First-principles data

monoclinic Cs₂BeAlTiO₄(AsO₄) (No. 7) / r²SCAN / magnetization M 0.00 μB per atom
KPtSe2 (I4/mmm) / r2SCAN+rVV10 (remark: the magnetic order is undecided) / magnetization M 0.12 μB per atom
W7Sb4Se14 (P-3) / r2SCAN+D4 / magnetization M 0.00 μB per atom
triclinic SrCu₂TiO₄ (No. 2) / HSE06 / magnetization M 0.00 μB per atom
orthorhombic CaY₂Rh₂GeSi₂ (No. 63) / r²SCAN / magnetization M 0.00 μB per atom
orthorhombic CsY₁₄Ge₁₂Te₂ (No. 71) / r²SCAN / magnetization M 0.00 μB per atom
orthorhombic Cu₂ThZrN₂Se₂ (No. 51) / HSE06 / magnetization M 0.00 μB per atom
cubic MgBeGaF₇ (No. 198) / HSE06 / magnetization M 0.00 μB per atom
K2AuHgC8 (P-6m2) / r²SCAN / magnetization M 0.00 μB per atom
orthorhombic La₃₂O₃₁Se₈S₁₆F (No. 25) / r²SCAN / magnetization M 0.00 μB per atom
monoclinic Ba₇ZnNb₁₆O₄₈ (No. 6) / r2SCANh / magnetization M 0.00 μB per atom
rhombohedral Na₂Y₂Hg₃ (No. 166) / r2SCAN+rVV10 / magnetization M 0.00 μB per atom